Simulation summary

amorphous Al2O3 with 7.2 OH per nm², reaction O-H* + AlMe2(OiPr) → O-AlMe(OiPr)* + CH4 (AlMe2(OiPr) = isopropoxodimethylaluminium) at a full inhibitor layer of bis(dimethylamino)dimethylsilane (bound by SiMe2(NMe2)2 + H* → SiC4H12N* + C2H7N; 1.8 per nm²), less one molecule per cell,, 1.11 nm² cell | r2SCAN+rVV10 (remark: one patch of a glass that a learned potential made; the slab has a lower form) | Bader charge of the reacting Al atom at the transition state 2.48 e | Bader charge of the reacting C atom at the transition state -0.68 e
AlN(10-10) surface passivated with one fluorine atom on every top-layer aluminum and one hydrogen atom on every top-layer nitrogen, etch step *Al + *NH + HCl(g) + H2O(g) → *Al-Cl + *NH-H + H2O(g) (HCl splitting its H-Cl bond over Al and NH, with H2O as the proton's relay), cell area 0.93 nm² | r2SCAN+rVV10 (remark: charges from the smooth valence density) | Bader charge of the reacting Al atom at the transition state 2.44 e | Bader charge of the reacting N atom at the transition state -1.86 e | Bader charge of the reacting Cl atom at the transition state -0.81 e | Bader charge of the reacting O atom at the transition state -1.30 e
amorphous AlF3, ligand transfer F* + SiCl2(CH3)2 → Cl* + SiFCl(CH3)2, which hands Cl to a top Al atom (originally bonded to 5 F), 1.39 nm² supercell | r2SCAN+rVV10 (remark: one site of one small amorphous model) | Bader charge of the reacting Al atom at the transition state 2.63 e | Bader charge of the reacting F atom at the transition state -0.90 e | Bader charge of the reacting Si atom at the transition state 2.94 e | Bader charge of the reacting Cl atom at the transition state -0.76 e
bare Ru(0001), reaction AlMe3 → AlMe2* + Me* (AlMe3 = trimethylaluminium) at a full inhibitor layer of butanethiol (bound by BuSH → C4H9S* + ½ H2; 5.7 per nm²), less one molecule per cell,, 1.57 nm² cell | r2SCAN+rVV10 | Bader charge of the reacting Al atom at the transition state 2.20 e | Bader charge of the reacting C atom at the transition state -0.35 e